Simulation summary

An In atom (neighbours O at 2.06, 2.09, 2.13, 2.18 and 2.27 Å; nearest metal Ga at 2.95 Å; 5.28 Å from the defect) at an O vacancy holding one H (charge 0; as H on metal; the missing O was bonded to 2 In and 1 Zn; nearest metals In at 1.9 Å, In at 2.2 Å, Zn at 2.4 Å, Ga at 3.4 Å and Ga at 3.6 Å) in a-InGaZnO₄ was studied in HSE06 on r2SCAN geometries (remark: not checked against measurements; a learned potential made the glass; it may ionize in a larger cell; this method's Ga and In couplings were 30 to 70% too small in two measured radicals; the isotropic part lacks core polarization; this form is never the stable one in HSE06), where its isotropic hyperfine constant A_iso of ¹¹⁵In equals 80.0 MHz, its ¹¹⁵In hyperfine coupling tensor principal component (smallest in magnitude) equals 78.0 MHz, its intermediate-magnitude principal value of the ¹¹⁵In hyperfine tensor equals 79.0 MHz and its principal hyperfine parameter Aii of ¹¹⁵In (largest in magnitude) equals 83.0 MHz.

Within optB88-vdW//rev-vdW-DF2, the reaction CH3CHCH2* → CH3CHCH* + H* on Ru(0001) (remark: not checked against measurements) is found to have a reaction energy at infinite separation of the adsorbed species of -0.31 eV.

the CsCl-type NiAl(110) / 4 atomic planes of bcc W(110) / CsCl-type NiAl(110) junction (listed from the bottom up, matched at 4:6:4 surface cells, strained by up to 2.9%, each crystal's close-packed rows turned from the last one's by 16° then 16°) was studied in PBEsol (remark: the same calculation in r2SCAN missed its lab check; an idealized interface), where its work of adhesion per unit area between tungsten and the upper NiAl crystal equals 4.20 J/m².

Within HSE06-D3(BJ)//r2SCAN+rVV10, an inhibitor layer of (tert-butyl)(dimethylamino)dimethylsilane (bound by SiMe2(tBu)(NMe2) + H* → SiC6H15* + C2H7N) on methylated amorphous SiO2 (a model of SiOCH), with 2.8 Si-CH3 and 1.4 OH per nm² (1.45 nm² cell) (remark: r2SCAN+rVV10 missed its lab check on layers' densities and losses; one more molecule would fit; one patch of a glass that a learned potential made; the slab may have a lower form) is found to have a differential reaction energy per molecule between coverages of 0 and 0.7 nm⁻² of -1.20 eV and a differential reaction energy per molecule between coverages of 0.7 and 1.4 nm⁻² of -0.41 eV.